Simulation summary

Crystal, Symmetry, Functional, Remark, Result
Zn2HfO4, C2/m, GGA-PBEsol, -, "hole effective mass (harmonic mean over directions) 1.249 m_0; arithmetic mean of the Voigt and Reuss shear moduli 44.40 GPa; Hill Young's modulus EH 117.0 GPa; ν_VRH 0.318; speed of sound (longitudinal, polycrystalline) 4.883 km/s"
TaNbCN, Pmn2_1, revTPSS, -, D(E) averaged from about 0.2 eV below to about 0.2 eV above EF 0.357 states/eV per atom
TiIrRh2, P4/mmm, HSEsol, -, computed band gap Eg 0.00 eV
Ba2HfTaO6, Fm-3m, WC, -, D(E) averaged from about 0.2 eV below to about 0.2 eV above EF 0.198 states/eV per atom
CdZn2Te3, P31m, r²SCAN, without LO-TO splitting, highest-frequency Γ mode without LO–TO splitting 181 cm⁻¹
Cs2LiAgThO4, Cm, LDA, doubtful: it includes the strain energy of another functional's geometry, formation energy per atom -2.26 eV per atom
Rb2NiO2, I4/mmm, r²SCAN, -, magnetic moment 0.40 Bohr magnetons per atom
BaYNO, P4/mmm, TM, -, computed band gap Eg 0.00 eV